Computed values

| Compound | Symmetry | System | Method | Remark | Result |
|---|---|---|---|---|---|
| orthorhombic intermetallic Co2Cu3Al4 | Pmmm | - | mBEEF | - | density of states within about 0.2 eV of the Fermi level 0.413 states/eV per atom; spin polarisation near the Fermi level -24.66 %; largest spin moment on one atom 1.874 μB |
| orthorhombic intermetallic YZn2In | Cmcm | - | DFT (LDA) | - | density of states within about 0.2 eV of the Fermi level 0.345 states/eV per atom |
| cubic intermetallic TiTaFePt | F-43m | - | DFT-r2SCAN | - | density of states within about 0.2 eV of the Fermi level 1.065 states/eV per atom; mean Fermi velocity 2.863 10⁵ m/s; spin polarisation near the Fermi level -7.17 %; shear modulus (Hill average) 50.66 GPa; Young's modulus (Hill average) 140.1 GPa; elastic constant C11 245.9 GPa |
| orthorhombic RuPt4NiSi4 (ruthenium platinum nickel silicide) | Amm2 | -0.5% strain applied along the [100] axis | DFT-PBEsol | - | density of states within about 0.2 eV of the Fermi level 0.467 states/eV per atom; energy relative to the unstrained cell 0.240 meV/atom; uniaxial stress, positive in tension -1.127 GPa |
| tetragonal intermetallic Hf3FeRh2 | P4/mmm | +2.4% biaxial strain parallel to (001) | DFT-PBEsol | - | density of states within about 0.2 eV of the Fermi level 0.813 states/eV per atom; spin polarisation near the Fermi level 10.95 %; largest spin moment on one atom 0.903 μB; mean in-plane stress, positive in tension -0.469 GPa |
| monoclinic intermetallic Co3Rh2PtNi2 | Cm | - | DFT-PBEsol | - | density of states within about 0.2 eV of the Fermi level 1.248 states/eV per atom; spin polarisation near the Fermi level -33.02 %; largest spin moment on one atom 1.890 μB |
| hexagonal intermetallic HfAuZn4 | P6/mmm | -0.8% strain applied along the [0001] axis | TPSS | - | density of states within about 0.2 eV of the Fermi level 0.352 states/eV per atom |
| tetragonal Ge3C2 | I-4m2 | at 2 GPa | MS-B86bl | - | density of states within about 0.2 eV of the Fermi level 0.290 states/eV per atom |
| cubic Pb3SiO | Pm-3m | - | DFT (LDA) | - | density of states within about 0.2 eV of the Fermi level 0.235 states/eV per atom |
| orthorhombic Ta3C (tantalum carbide) | Cmcm | - | optB86b-vdW | - | density of states within about 0.2 eV of the Fermi level 0.475 states/eV per atom |
| Rb3RhO4 | I4/mmm | -1% uniaxial strain along [100] | DFT-PBEsol | - | density of states within about 0.2 eV of the Fermi level 0.542 states/eV per atom; spin polarisation near the Fermi level 98.91 %; largest spin moment on one atom 0.902 μB; energy relative to the unstrained cell 0.447 meV/atom; uniaxial stress, positive in tension -0.688 GPa |
| orthorhombic Bi3Sb2Se | Immm | - | DFT-HSE06 | - | density of states within about 0.2 eV of the Fermi level 0.445 states/eV per atom |
| tetragonal intermetallic IrCo4 | I4/m | - | TASK | - | density of states within about 0.2 eV of the Fermi level 0.898 states/eV per atom; spin polarisation near the Fermi level -72.13 %; largest spin moment on one atom 1.925 μB |
| TiZnAl | P63/mmc | - | LDA (VWN) | doubtful | density of states within about 0.2 eV of the Fermi level 0.524 states/eV per atom |
| orthorhombic PbSiC2 | Pmm2 | at 2 GPa | DFT (LDA) | - | density of states within about 0.2 eV of the Fermi level 0.328 states/eV per atom |
| orthorhombic Ti3Ta3Si4 (titanium tantalum silicide) | Amm2 | - | DFT-r2SCAN | - | density of states within about 0.2 eV of the Fermi level 0.311 states/eV per atom |
| Mg4ZrAg5 | P4/mmm | +0.5% biaxial strain in the (110) plane | DFT-PBEsol | - | density of states within about 0.2 eV of the Fermi level 0.473 states/eV per atom; energy relative to the unstrained cell 0.382 meV/atom; mean in-plane stress, positive in tension 0.728 GPa |
| CaInSn4 | Immm | - | SCAN+rVV10 | - | density of states within about 0.2 eV of the Fermi level 0.461 states/eV per atom |
| cubic perovskite TaSrO3 | - | - | DFT-PBEsol | - | density of states within about 0.2 eV of the Fermi level 0.224 states/eV per atom |
| tetragonal intermetallic FeNi2Ga | P4/mmm | - | DFT-r2SCAN | - | density of states within about 0.2 eV of the Fermi level 0.494 states/eV per atom; mean Fermi velocity 4.010 10⁵ m/s; spin polarisation near the Fermi level -27.99 %; largest spin moment on one atom 2.983 μB |
| tetragonal MgAu2CoC (magnesium gold cobalt carbide) | P4/mmm | using the MgRh2CoC cell parameters | MS-B86bl | - | density of states within about 0.2 eV of the Fermi level 0.441 states/eV per atom; spin polarisation near the Fermi level -61.73 %; largest spin moment on one atom 1.243 μB |
| cubic intermetallic Ti3W5 | Im-3m | - | TM | - | density of states within about 0.2 eV of the Fermi level 1.312 states/eV per atom |
| RuCu3Al4 | P4/mmm | - | DFT-HSE06 | - | density of states within about 0.2 eV of the Fermi level 0.302 states/eV per atom; shear modulus (Hill average) 57.22 GPa; Young's modulus (Hill average) 151.5 GPa; elastic constant C11 255.7 GPa; elastic constant C12 47.00 GPa; elastic constant C13 127.3 GPa |
| monoclinic Mn2CrS6 (manganese chromium sulfide) | C2/m | - | mBEEF | - | density of states within about 0.2 eV of the Fermi level 0.273 states/eV per atom; spin polarisation near the Fermi level 70.44 %; largest spin moment on one atom 3.175 μB |
| cubic Cr7Ge (chromium germanide) | Pm-3 | -1% biaxial strain parallel to (111) | DFT (LDA) | - | density of states within about 0.2 eV of the Fermi level 0.977 states/eV per atom |
| trigonal NbZrSe2Te2 | P-3m1 | using the ZrTiSe2Te2 cell parameters | DFT (LDA) | - | density of states within about 0.2 eV of the Fermi level 0.672 states/eV per atom |
| orthorhombic intermetallic Ru4Cu | Immm | -1.2% biaxial strain parallel to (001) | DFT-r2SCAN | - | density of states within about 0.2 eV of the Fermi level 0.973 states/eV per atom; energy relative to the unstrained cell 7.148 meV/atom; mean in-plane stress, positive in tension -7.263 GPa |
| tetragonal intermetallic CdPt2Al | P4/mmm | using the MgPt2Al cell parameters | DFT-HSE06 | - | density of states within about 0.2 eV of the Fermi level 0.254 states/eV per atom; mean Fermi velocity 8.914 10⁵ m/s |
| trigonal TaHfS3Te | P3m1 | - | MS-PBEl | doubtful | density of states within about 0.2 eV of the Fermi level 0.488 states/eV per atom |
| Au2CuSbS4 | I-42m | - | rMS-RPBEl | - | density of states within about 0.2 eV of the Fermi level 0.297 states/eV per atom |
| hexagonal NiS2 (nickel sulfide) | P63mc | -2.4% strain applied along the [11-20] axis | r²SCAN+D3(BJ) | - | density of states within about 0.2 eV of the Fermi level 0.296 states/eV per atom; energy relative to the unstrained cell 4.908 meV/atom; uniaxial stress, positive in tension -4.077 GPa |
| tetragonal intermetallic Nb3MoRu2 | P4/mmm | - | revTPSS | doubtful | density of states within about 0.2 eV of the Fermi level 0.777 states/eV per atom |